Calculated properties

| Formula | Symmetry | System | Functional | Remark | Result |
|---|---|---|---|---|---|
| hydrogenated amorphous silicon carbonitride (a-SiCN:H, 21 at.% H, Si$_{46}$N$_{32}$C$_{26}$H$_{28}$ cell) | - | one N2 molecule, lowest-energy site in one cell, centered 2.14 Å from the nearest atom of the pristine glass, shortest contact N–H 2.34 Å | PBE0-D3(BJ) on r²SCAN+rVV10 geometries | not checked against measurements; the glass is a bond-switching model; bonds of the glass change; for the intact gas, which may also react with the glass | incorporation energy relative to the isolated gas species (negative if bound) -0.22 eV |
| interstitial N at the coincidence interface of B20 CoSi(001) with Ta-terminated WC-type TaN(0001) | - | most favorable segregation site, 1 solute per 1.54 nm², supercell with 8:21 surface cells, rotation angle 0°, in-plane strains in TaN of -0.5% and -1.5% | r²SCAN | an idealized interface, with no sites tried inside the TaN; the host has moments that may be an artifact; the interface was relaxed in a higher electronic state | minimum N-Si distance from the solute 1.77 Å; minimum N-Co distance from the solute 2.00 Å; minimum N-Ta distance from the solute 2.02 Å; Bader charge of the nitrogen solute -1.88 e; Voronoi volume V$_V$ of solute N 9.4 Å³ |
| Ag at the (10-12)[1-210] symmetric tilt grain boundary in hcp Ru | - | one solute atom per 0.69 nm² | r²SCAN | not checked against measurements | surface segregation energy from a substitutional site in bulk Ru, solute left at its as-cleaved site (negative if bound) -1.04 eV |
| first-order saddle point for formation of Al(CH$_2$)(CH$_3$)Cl and H$_2$ from Al(CH$_3$)$_2$Cl and atomic H via gas-phase abstraction | - | on the doublet potential energy surface | ωB97X-D3(BJ) | - | interatomic distance R(C-H) of the cleaving bond 1.34 Å; breaking-bond C-H MBO 0.48; H···H distance (forming bond) 0.96 Å; forming H···H Mayer bond order 0.47 |
| cleavage of bromine from surface-bound SiBr$_3$CH$_3$, with SiBr$_2$CH$_3$ and Br both staying adsorbed, on TaSi$_2$(10-12) terminated by silicon | - | - | harmonic transition-state theory on RPBE//rev-vdW-DF2 | - | log10 of the reverse rate constant in s⁻¹ at 300 °C, per site at unit coverages 1.8; reactive sticking coefficient at 300 °C (log10) -13.0 |
| OH-terminated amorphous HfO$_2$ (6.7 OH nm⁻²) | - | bis(cyclopentadienyl)dimethylhafnium adsorbed on a full inhibitor layer of butanethiol (bound by BuSH + OH* → C4H9S* + H2O; 3.3 per nm²), cell footprint 1.19 nm² | transition-state theory on ωB97M-V//r²SCAN+rVV10 | not checked against measurements; one patch of a glass that a learned potential made; with estimated vibrations | activation energy for molecular desorption from the Arrhenius equation at 250 °C 0.75 eV; lg(k$_{des}$/s⁻¹), molecular desorption, T = 150 °C 8.8; lg(k$_{des}$/s⁻¹), molecular desorption, T = 250 °C 10.5; lg(k$_{des}$/s⁻¹), molecular desorption, T = 350 °C 11.7 |
| zb-Al$_{0.67}$Sc$_{0.33}$N supercell with Zn substituted at 6.25% of the cation positions and 2.08% of the N positions emptied to compensate | - | fully relaxed Al$_{29}$Sc$_{16}$Zn$_3$N$_{47}$ supercell, one special quasi-random structure | HSE06 on r²SCAN+rVV10 geometries | not checked against measurements | energy difference from the wurtzite phase, E − E$_{wurtzite}$ 119.5 meV per formula unit |
| gas-phase reaction OsO$_2$⁻ → OsO⁻ + O | - | - | ωB97M-V//ωB97X-D3(BJ) | not checked against measurements | dissociation energy (T = 0 K) 7.18 eV |
| fluorine substituting for oxygen in amorphous indium gallium zinc oxide (In:Ga:Zn = 2:1:1) | - | threefold O site in the pristine host, with Ga at 1.84 Å, Zn at 1.86 Å and In at 2.14 Å | HISS | a learned potential made the glass; not checked against measurements; one site in one model; includes a lasting rearrangement of the glass; in a larger cell the conduction band may take its electrons | (+1/-1) thermodynamic transition level below the conduction band edge -0.85 eV |
| SrSnP | P4/nmm | r2SCAN structure | HSE06 + Boltzmann transport with a constant mean free path | the same calculation in r2SCAN missed its lab check; without dispersion, so weakly bound layers or chains may lie too far apart; so anisotropic that a polycrystal's value can lie far from the mean | ordinary low-field Hall coefficient R$_H$ for B ∥ a at 295 K (negative for electrons) -2.08 ×10⁻¹⁰ m³/C; low-field ordinary Hall coefficient R$_H$ at 295 K for B ∥ c -3.62 ×10⁻¹⁰ m³/C; ordinary R$_H$ at 295 K (low-field limit, directional average, negative if electron-like) -2.59 ×10⁻¹⁰ m³/C |
| nitrogen substituting for oxygen in amorphous indium gallium zinc oxide (In:Ga:Zn = 2:1:2) | - | on O site, pre-defect bond distances 2.01 Å to Zn and 2.08/2.19/2.24 Å to In, E$_C$ − E$_F$ = 0, w.r.t. ½N$_2$ and ½O$_2$ | HISS | a learned potential made the glass; not checked against measurements, and a related check on crystals missed; one site in one model | E^f (q = +1) 5.51 eV; E^f (q = -1) 3.57 eV |
| InGaZnO$_4$ (amorphous) | - | Ga atom (neighbours O at 1.88, 1.89, 1.95, 1.99 and 2.09 Å; nearest metal Zn at 3.08 Å; 2.48 Å from the defect) at interstitial H (charge +1; as a hydroxyl; nearest metals Ga at 2.4 Å, Ga at 2.5 Å, Zn at 2.7 Å, Ga at 3.0 Å and Ga at 3.1 Å) | LAK on r²SCAN geometries | such values missed their lab check; a learned potential made the glass | ⁷¹Ga quadrupole coupling C_Q (eQV_zz/h) -17.9 MHz; EFG tensor asymmetry 0.57 |
| rutile magnesium fluoride | P4$_2$/mnm | point defect O$_{\mathrm{i}}$ | r²SCAN | - | Bader charge on O for defect charge state q = +2 0.28 e; Bader charge on O for defect charge state q = +1 -0.01 e; Bader charge on O for defect charge state q = 0 -0.63 e; Bader charge on O for defect charge state q = -1 -1.00 e |
| perovskite BaTiO$_3$ with 1 Ga and 1 Nb both substituting for Ti per 8 formula units | - | lowest-energy config. found, stress = 0, SG Cm, pseudocubic a ≤ b ≤ c | r²SCAN+rVV10 | not checked against measurements; the cell is polar, so this may be a frozen ferroelectric's response; includes local shifts around the defects | ionic polarisation using formal charges 16.0 μC cm⁻² |
| nickel monoaluminide | Pm-3m | freestanding [100]-oriented nanowire, 2.14 nm in diameter,, wire stoichiometry Al$_{44}$Ni$_{44}$, 88 atoms in the 1D unit cell | PBEsol on rescaled r²SCAN geometries | not checked against measurements | E − E$_{bulk}$ per atom at 0 K 0.309 eV/atom; effective surface energy γ$_{eff}$ at 0 K (excess energy per nominal area) 2.26 J/m² |
| Mg-substituted rutile TiO$_2$ (8-f.u. supercell, 1 Mg_Ti, 1 oxygen vacancy) | - | single-domain Cm phase, lowest-energy configuration sampled, clamped at its stress-free lattice, 0 K, parent rutile axes ordered a ≤ b | DFT-LDA | the same calculation in r2SCAN+rVV10 missed its lab check; the cell is polar, so this may be a frozen ferroelectric's response; undoped rutile TiO2 comes out much too soft | ⟨ε$_s$⟩ 70.6; static ε$_r$ (E ∥ a) 63.0; b-axis static dielectric constant 63.0; static permittivity parallel to the c axis 85.7 |